{"compound": "MoOF2* → MoOF* + F* on Mo(111)", "method": "harmonic transition-state theory on optB88-vdW//rev-vdW-DF2", "remark": "the same calculation in rev-vdW-DF2 missed its lab check on barriers", "200 °C forward rate constant, log10(k/s⁻¹)": 10.8, "300 °C forward rate constant, log10(k/s⁻¹)": 11.2, "400 °C forward rate constant, log10(k/s⁻¹)": 11.5, "log₁₀(k_−1/s⁻¹), reverse step, per site with θ = 1 for each reacting adsorbate, T = 300 °C": 11.2}
{"compound": "reaction Si(CH3)(N(C(CH3)(NCH(CH3)2))(CH(CH3)2))* → SiN(C(CH3)(NCH(CH3)2))(CH(CH3)2)* + CH3* on Cu(111)", "method": "harmonic transition-state theory on rev-vdW-DF2", "remark": "this method missed its lab check on barriers", "200 °C forward rate constant, log10(k/s⁻¹)": -0.5, "300 °C forward rate constant, log10(k/s⁻¹)": 1.8, "400 °C forward rate constant, log10(k/s⁻¹)": 3.4, "log₁₀(k_−1/s⁻¹), reverse step, per site with θ = 1 for each reacting adsorbate, T = 300 °C": 7.7}
{"compound": "loss of one H atom from adsorbed CH3 to the Al/Rh-terminated RhAl(110) surface, leaving CH2* and H*", "method": "harmonic transition-state theory on RPBE//rev-vdW-DF2", "200 °C forward rate constant, log10(k/s⁻¹)": 6.5, "300 °C forward rate constant, log10(k/s⁻¹)": 7.7, "400 °C forward rate constant, log10(k/s⁻¹)": 8.5, "log₁₀(k_−1/s⁻¹), reverse step, per site with θ = 1 for each reacting adsorbate, T = 300 °C": 9.8}
{"compound": "the reaction CNC(CH3)(O)NC* → CH3C(O)NC* + CN* on Ni(111)", "method": "harmonic transition-state theory on rev-vdW-DF2", "remark": "this method missed its lab check on barriers", "200 °C forward rate constant, log10(k/s⁻¹)": 12.8, "300 °C forward rate constant, log10(k/s⁻¹)": 12.9, "400 °C forward rate constant, log10(k/s⁻¹)": 12.9, "log₁₀(k_−1/s⁻¹), reverse step, per site with θ = 1 for each reacting adsorbate, T = 300 °C": 5.2}
{"compound": "the reaction CHC* → C2* + H* on Si-terminated C54-TiSi2(111)", "method": "harmonic transition-state theory on optB88-vdW//rev-vdW-DF2", "remark": "the same calculation in rev-vdW-DF2 missed its lab check on barriers; the surface itself rearranges", "200 °C forward rate constant, log10(k/s⁻¹)": 1.5, "300 °C forward rate constant, log10(k/s⁻¹)": 3.6, "400 °C forward rate constant, log10(k/s⁻¹)": 5.1, "log₁₀(k_−1/s⁻¹), reverse step, per site with θ = 1 for each reacting adsorbate, T = 300 °C": 6.1}
{"compound": "MoO2(NH2)Br2(ad) → MoO2(NH2)Br(ad) + Br(ad) on β-Mo2N(001) (Mo/N-terminated)", "method": "harmonic transition-state theory on optB88-vdW//rev-vdW-DF2", "remark": "the same calculation in rev-vdW-DF2 missed its lab check on barriers", "200 °C forward rate constant, log10(k/s⁻¹)": 11.8, "300 °C forward rate constant, log10(k/s⁻¹)": 11.9, "400 °C forward rate constant, log10(k/s⁻¹)": 12.0, "log₁₀(k_−1/s⁻¹), reverse step, per site with θ = 1 for each reacting adsorbate, T = 300 °C": 0.4}
{"compound": "the reaction CH3C(C)C(CH)CH3* → CH3C(C)C(C)CH3* + H* on Ru/Si-terminated CsCl-type RuSi(110)", "method": "harmonic transition-state theory on r2SCAN+rVV10//rev-vdW-DF2", "remark": "the same calculation in rev-vdW-DF2 missed its lab check on barriers", "200 °C forward rate constant, log10(k/s⁻¹)": 9.9, "300 °C forward rate constant, log10(k/s⁻¹)": 10.5, "400 °C forward rate constant, log10(k/s⁻¹)": 10.9, "log₁₀(k_−1/s⁻¹), reverse step, per site with θ = 1 for each reacting adsorbate, T = 300 °C": 9.6}
{"compound": "scission of surface-bound CH3C(C)(CH2)NH2 into surface-bound CH3C(CH2)NH2 and a carbon adatom on Co(0001)", "method": "harmonic transition-state theory on RPBE//rev-vdW-DF2", "200 °C forward rate constant, log10(k/s⁻¹)": 5.0, "300 °C forward rate constant, log10(k/s⁻¹)": 6.4, "400 °C forward rate constant, log10(k/s⁻¹)": 7.3, "log₁₀(k_−1/s⁻¹), reverse step, per site with θ = 1 for each reacting adsorbate, T = 300 °C": 7.4}
{"compound": "*Al(Me-amd)I → *Al(Me-amd) + *I on NiAl(110) (Al/Ni termination)", "system": "Me-amd: N,N'-dimethylacetamidinate", "method": "harmonic transition-state theory on r2SCAN+rVV10//rev-vdW-DF2", "remark": "the same calculation in rev-vdW-DF2 missed its lab check on barriers; the saddle has no imaginary mode on a rigid slab", "200 °C forward rate constant, log10(k/s⁻¹)": 12.4, "300 °C forward rate constant, log10(k/s⁻¹)": 12.6, "400 °C forward rate constant, log10(k/s⁻¹)": 12.7, "log₁₀(k_−1/s⁻¹), reverse step, per site with θ = 1 for each reacting adsorbate, T = 300 °C": 10.0}
{"compound": "loss of one H atom from adsorbed CH3CH(CH3)CH3 to the N/Ti-terminated TiN(100) surface, leaving CH3C(CH3)CH3* and H*", "method": "harmonic transition-state theory on RPBE//rev-vdW-DF2", "remark": "the reactant is unbound in this method, so this means little", "200 °C forward rate constant, log10(k/s⁻¹)": -8.8, "300 °C forward rate constant, log10(k/s⁻¹)": -5.3, "400 °C forward rate constant, log10(k/s⁻¹)": -2.8}
{"compound": "surface reaction SiN(ads) → N(ads) + Si(ads) on Ru(10-15)", "method": "harmonic transition-state theory on r2SCAN+rVV10//rev-vdW-DF2", "remark": "the same calculation in rev-vdW-DF2 missed its lab check on barriers", "200 °C forward rate constant, log10(k/s⁻¹)": 3.7, "300 °C forward rate constant, log10(k/s⁻¹)": 5.3, "400 °C forward rate constant, log10(k/s⁻¹)": 6.5, "log₁₀(k_−1/s⁻¹), reverse step, per site with θ = 1 for each reacting adsorbate, T = 300 °C": -1.0}
{"compound": "dissociation of cyclic CH(SiCl2)CHCHCHCH* into (Cp)* + SiCl2* on Si-terminated CoSi2(111)", "method": "harmonic transition-state theory on RPBE//rev-vdW-DF2", "200 °C forward rate constant, log10(k/s⁻¹)": 9.9, "300 °C forward rate constant, log10(k/s⁻¹)": 10.6, "400 °C forward rate constant, log10(k/s⁻¹)": 11.1, "log₁₀(k_−1/s⁻¹), reverse step, per site with θ = 1 for each reacting adsorbate, T = 300 °C": 7.5}